When orthorhombic TaCuIrAl in Pmmm, #47 is calculated with r²SCAN, the formation energy is -0.33 eV/atom.
We ran vdW-DF3-opt2 on tetragonal BaAl2GaSi in I4mm, #107 and found that its formation energy is -0.36 eV/atom.
We ran PBEsol+D3(BJ) on rhombohedral ZnSiS3 in R-3, #148 and found that its formation energy is -0.73 eV/atom.
When hexagonal Ti6Zn2C in P-62m, #189 is calculated with GAM, the formation energy is -0.05 eV/atom.
We ran LDA on trigonal K2SnH6 in P-3m1, #164 and found that its formation energy is -0.12 eV/atom.
We ran r2SCAN+D3(BJ) on Ba2OS in R-3m (remark: doubtful: it includes the strain energy of another functional's geometry) and found that its formation energy is -2.55 eV/atom.
We ran r²SCAN on Ga3Al2P3Sb2 in Imm2 and found that its formation energy is -0.42 eV/atom.
When LaAg2Si2 in I4/mmm is calculated with PET-OMat-S (machine-learned potential), the formation energy is -0.48 eV/atom.
When monoclinic CsMgAuSe2 in P2/c, #13 is calculated with optB86b-vdW, the formation energy is -1.01 eV/atom.
When HfTaSi2C4 in P3m1 is calculated with vdW-DF-cx, the formation energy is -0.05 eV/atom.
When Ir3Sn2Pb in R32 is calculated with PBEsol, the formation energy is -0.04 eV/atom.
When monoclinic PdNb2S4TeSe in Cm, #8 is calculated with r²SCAN (remark: doubtful: it includes the strain energy of another functional's geometry), the formation energy is -0.87 eV/atom.
When rhombohedral LiIrO2 in R-3m, #166 is calculated with BEEF-vdW, the formation energy is -1.06 eV/atom.
We ran r²SCAN on tetragonal Ba4ZnAu in P4/mmm, #123 and found that its formation energy is -0.27 eV/atom.
We ran r²SCAN on Ca2La2Ru in P4/mmm and found that its formation energy is -0.14 eV/atom.
When orthorhombic ordered GaP0.5Sb0.5 in Pmc21, #26 is calculated with PET-MAD-S 1.6 (machine-learned potential), the formation energy is -0.31 eV/atom.